HSE06 gives the (100) surface of Fe8Zn in I4/mmm (8.4 Å film) a work function φ of 3.71 eV.

HSEsol predicts that a (11-20)-cut slab of Au1 Ga1 Zr1 (about 9 Å thick, with Cu for the outermost Au) has a work function φ of 4.24 eV.

PET-OMAD-S (machine-learned potential) predicts that Ta3Nb3W in Cm has an atomic volume of 17.3 Å³/atom.

PBEsol+DMFT predicts that a (110) film of Ti2CO (about 8 Å thick, with V for the outermost Ti) has a largest long-lived d-shell local moment in the paramagnetic state of 0.547 μ_B, a maximum equal-time d-shell moment of 1.918 μ_B and a quasiparticle mass renormalisation of 1.504.

SOGGA11 gives substitutional zinc on the nickel site in tetragonal Co1 Ni1 Ru1 in I4mm, no. 107 (1 in 9) a density of electronic states g(E) within roughly 0.4 eV on either side of the Fermi level of 1.512 states/eV per atom, a spin polarisation near the Fermi level of -4.49 %, a net spin magnetisation per cell of 6.282 μ_B and a max. atomic spin moment m_s of 0.510 μ_B.

r2SCAN+D4 predicts that Br substituting for Te in stannite Cu2CdSiTe4 in I-42m (1 in 16) has a net spin magnetisation per cell of 1 μ_B and a max. atomic spin moment m_s of 0.301 μ_B.

HSE06 predicts that the neutral palladium vacancy (11-fold site) in tetragonal As1 Cu1 Pd5 in P4/mmm, no. 123 (28-atom cell, from the pure elements) (remark: doubtful: it includes the strain energy of another functional's geometry) has a formation enthalpy of 1.34 eV.

PBEsol gives substitutional tin on the bismuth site in triclinic Bi1 Mn1 Nb1 O5 in P1, no. 1 (1 in 4) a net spin magnetisation per cell of 1 μ_B and a max. atomic spin moment m_s of 4.081 μ_B.

MACE-MPA-0 (machine-learned potential) predicts that Mo substituting for Ta in TaRuPt2 in P4/mmm (1 in 8) has an energy of substitution of 1.88 eV.

r2SCAN+SOC gives substitutional platinum on the silver site (next to 8 Ag, 2 Al and 2 In) in tetragonal ordered Ag3In0.5Al0.5 in P4/mmm, no. 123 (1 in 24) (remark: doubtful: it includes the strain energy of another functional's geometry) an energy of substitution of -0.85 eV.

BLYP gives Al2Zr2TeSe in P4mm a density of electronic states g(E) within roughly 0.4 eV on either side of the Fermi level of 0.734 states/eV per atom.

r2SCAN gives substitutional hafnium on the lanthanum site in tetragonal Ag1 Ga1 La4 in P4/mcc, no. 124 (1 in 16) an energy of substitution of 0.95 eV.